DFT results

B3PW91 gives aluminium nitride [P42/mnm] ((110) plane strained biaxially by +2%) a calculated electronic band gap of 5.30 eV. In the lab, unstrained AlN (hexagonal, P63mc) shows a band gap of 6.0 eV.